Computed values

LaRhSb2 (P4/nmm), (101) surface, 12.0 Å film by r²SCAN => average nearest-neighbor distance 2.816 Å, slab thickness between the outermost nuclei 11.37 Å, shortest interatomic distance 2.537 Å
TaVMo2O11 (R3m), sheet, 2 layers by HSE06+D3 => average nearest-neighbor distance 1.760 Å, separation of the outermost nuclei along the surface normal 17.40 Å, mean layer spacing 8.432 Å
Ca4NSn2 (I41/amd, #141), (001) slab, t_film = 14.3 Å by r²SCAN => average nearest-neighbor distance 2.638 Å, slab thickness between the outermost nuclei 12.21 Å, shortest interatomic distance 2.296 Å
Co4Ni3 (Immm, #71), (100) slab, t_film = 6.1 Å by r²SCAN => average nearest-neighbor distance 2.352 Å, slab thickness between the outermost nuclei 4.675 Å, shortest interatomic distance 2.295 Å